RPBE//r2SCAN+rVV10 gives the etch step (*Ge)(*GeH)(*Si)SiF + HF(g) + H2O(g) → (*Ge)(*GeH)SiF2 + *SiH + H2O(g) (HF breaking the Si-Si back bond, with H2O as the proton's relay) on Si0.5Ge0.5(100)(2×1) with two H per dimer (one on each atom) (initial d(Si–F) = 1.61 Å, d(Si–Si) = 2.36 Å, d(Si–Ge) = 2.40 and 2.46 Å at the reacting Si, 2.36 Å bond cleaved, 1.22 nm² supercell) (remark: not checked against measurements; one random arrangement of the alloy) an energy of co-adsorption of both molecules prior to reaction (exothermic negative) of -0.33 eV, a relative energy of the separated products (separated reactants = 0) of -0.49 eV, a reaction energy from separated reactants to adsorbed products of -0.38 eV and an energy required to desorb the volatile reaction product of -0.11 eV.